First-principles data

When monoclinic AsB5P2Sb2 (C2, No. 5) is calculated with r2SCAN, the hole effective mass m_h* harmonically averaged over directions is 0.258 m_0.
When KTlCl2 (R3m) is calculated with LDA (remark: doubtful), the hole effective mass m_h* harmonically averaged over directions is 1.494 m_0.